LAK on r²SCAN geometries gives a Ga atom (bonded to 4 O; 2.83 Å from the defect) at interstitial H (charge +1; as a hydroxyl; nearest metals Ga at 2.4 Å, Zn at 2.6 Å, Zn at 2.8 Å, Ga at 2.8 Å and In at 3.0 Å) in amorphous 1:1:2 indium-gallium-zinc oxide (remark: such values missed their lab check; a learned potential made the glass; the sign means little, as η is near 1) a ⁷¹Ga NMR quadrupolar coupling parameter C_Q of 13.0 MHz.
LAK on r²SCAN geometries gives a Ga atom (bonded to 4 O at 1.85 to 1.94 Å) in InGaZnO4 (amorphous) (undefected host, quenched structure no. 1) (remark: such values missed their lab check; a learned potential made the glass) a ⁷¹Ga NMR quadrupolar coupling parameter C_Q of 23.0 MHz.
HSE06 on r²SCAN geometries gives a Ga atom (bonded to 5 O; 3.05 Å from the defect) at interstitial H (charge -1; as a hydroxyl; nearest metals Ga at 2.5 Å, In at 2.6 Å, Ga at 2.7 Å, Ga at 3.0 Å and Ga at 3.1 Å) in In-Ga-O in the amorphous phase (In:Ga at. ratio 1:5) (remark: such values missed their lab check; a learned potential made the glass; metals trap two of the electrons, and in HSE06 such forms are almost never as stable as charge +1) a ⁷¹Ga NMR quadrupolar coupling parameter C_Q of 17.8 MHz.
LAK on r²SCAN geometries gives a Ga atom (bonded to 5 O at 1.87 to 2.03 Å) in amorphous In-Ga-Zn oxide (In:Ga:Zn = 2:1:1) (defect-free, quenched sample 4) (remark: such values missed their lab check; a learned potential made the glass) a ⁷¹Ga NMR quadrupolar coupling parameter C_Q of -6.1 MHz.
HSE06 on r²SCAN geometries predicts that a Ga atom (bonded to 5 O; 3.81 Å from the defect) at interstitial H (charge -1; as H on metal; nearest metals Ga at 1.5 Å, Ga at 2.9 Å, Ga at 2.9 Å, Ga at 3.0 Å and Ga at 3.3 Å) in Ga2O3 (amorphous) (remark: such values missed their lab check; a learned potential made the glass; usually not the lowest form at this charge; the sign means little, as η is near 1) has a ⁷¹Ga NMR quadrupolar coupling parameter C_Q of 23.3 MHz.
LAK on r²SCAN geometries predicts that a Ga atom (bonded to 4 O; 3.60 Å from the defect) at interstitial H (charge -1; as H on metal; nearest metals Zn at 1.5 Å, Ga at 2.1 Å, In at 3.3 Å, Zn at 3.4 Å and Ga at 3.5 Å) in amorphous 1:2:1 indium-gallium-zinc oxide (remark: such values missed their lab check; a learned potential made the glass; usually not the lowest form at this charge; includes a lasting rearrangement of the glass) has a ⁷¹Ga NMR quadrupolar coupling parameter C_Q of -14.8 MHz.
LAK on r²SCAN geometries predicts that a Ga atom (bonded to 4 O; 3.35 Å from the defect) at interstitial H (charge +1; as a hydroxyl; nearest metals Zn at 2.5 Å, Zn at 2.5 Å, Zn at 2.7 Å, Zn at 2.9 Å and Zn at 3.2 Å) in Ga-Zn-O in the amorphous phase (Ga:Zn at. ratio 1:2) (remark: such values missed their lab check; a learned potential made the glass; includes a lasting rearrangement of the glass) has a ⁷¹Ga NMR quadrupolar coupling parameter C_Q of -5.3 MHz.
DFT-r2SCAN gives a Ga atom (bonded to 4 O; 3.37 Å from the defect) at an O vacancy holding one H (charge +1; as H on metal; the missing O was bonded to 1 In, 1 Ga and 1 Zn; nearest metals Ga at 2.0 Å, Zn at 2.3 Å, In at 2.7 Å, Zn at 3.3 Å and Zn at 3.5 Å) in amorphous 1:3:6 indium-gallium-zinc oxide (remark: such values missed their lab check; a learned potential made the glass; includes a lasting rearrangement of the glass) a ⁷¹Ga NMR quadrupolar coupling parameter C_Q of 10.5 MHz and an electric field gradient asymmetry parameter of 0.70.